## 4H-SiC, Cl–Ti defect pair (Cl(C)–Ti(Si)), 4H polytype, charge -1, spin 1, on the quasi-cubic site of C and the quasi-cubic site of Si, about Cs symmetry, nucleus: Si with 3 C at 1.82 to 1.84 Å and 1 Cl at 2.22 Å, 3.8 Å from the atom with the most spin, mean of 2 alike
HSE results
remark: the isotropic part lacks core polarization
²⁹Si HFC Axx (principal value of smallest magnitude): -14.8 MHz
middle principal silicon-29 HFC value by magnitude: -14.9 MHz
largest-magnitude principal value of the ²⁹Si hyperfine tensor: -19.6 MHz